Computed values

Q: What does r²SCAN0 give for ordered Ga0.125Al0.875As (P-4m2)?
A: The computed largest eigenvalue gap in the neighborhood of the Fermi level is 2.985 eV and the computed electronic gap between occupied and empty levels is 2.985 eV.

Q: What does DFT-r2SCAN give for ZnBi(001) (Pbca) (4.1 Å thick film) (remark: doubtful: it includes the strain energy of another functional's geometry)?
A: The E_surf is 0.3 J/m^2.